DFT results

As measured, SnO2 (phase not stated) has a band gap of 3.5 eV (before swift heavy ion irradiation). With DFT-LDA, we obtain for cubic stannic oxide in Pa-3, No. 205 a theoretical largest energy gap near the Fermi level of 0.846 eV and a theoretical energy gap between occupied and unoccupied states of 0.846 eV.